Calculated properties

Q: What does rev-vdW-DF2 give for Mo<sub>2</sub>RhPt in P4/mmm?
A: The DOS within ~0.4 eV of E<sub>F</sub> is 0.763 states/eV per atom.

Q: What does HISS give for Ag<sub>Cu</sub> (site 3 of 4) in MgY<sub>3</sub>Cu<sub>8</sub> in Cm (sublattice concentration 1/24)?
A: The DOS within ~0.4 eV of E<sub>F</sub> is 0.457 states/eV per atom.